Computed values

GaLi₂Ge in Fm3̄m, #225
functional: DFT-PBE
lowest plasma frequency of any direction: 7.92 eV
highest plasma frequency of any direction: 7.92 eV
root-mean-square Fermi velocity: 11.71 10⁵ m/s
resistivity times mean free path: 9.5 10⁻¹⁶ Ω m²
resistivity times mean free path, along the best axis: 9.5 10⁻¹⁶ Ω m²
resistivity times mean free path, along the worst axis: 9.5 10⁻¹⁶ Ω m²

CuBaP in P6₃/mmc, #194
functional: DFT-r2SCAN
lowest plasma frequency of any direction: 0.98 eV
highest plasma frequency of any direction: 1.57 eV
root-mean-square Fermi velocity: 4.11 10⁵ m/s
resistivity times mean free path: 107.3 10⁻¹⁶ Ω m²
resistivity times mean free path, along the best axis: 89.5 10⁻¹⁶ Ω m²
resistivity times mean free path, along the worst axis: 178.2 10⁻¹⁶ Ω m²

InPdCa in Pnma, #62
functional: DFT-r2SCAN
lowest plasma frequency of any direction: 3.67 eV
highest plasma frequency of any direction: 5.16 eV
root-mean-square Fermi velocity: 6.05 10⁵ m/s
resistivity times mean free path: 17.0 10⁻¹⁶ Ω m²
resistivity times mean free path, along the best axis: 11.7 10⁻¹⁶ Ω m²
resistivity times mean free path, along the worst axis: 24.8 10⁻¹⁶ Ω m²

ZnFe₄B₄ in Immm, #71
functional: DFT-r2SCAN
lowest plasma frequency of any direction: 2.47 eV
highest plasma frequency of any direction: 4.27 eV
root-mean-square Fermi velocity: 3.83 10⁵ m/s
resistivity times mean free path: 15.4 10⁻¹⁶ Ω m²
resistivity times mean free path, along the best axis: 10.6 10⁻¹⁶ Ω m²
resistivity times mean free path, along the worst axis: 41.5 10⁻¹⁶ Ω m²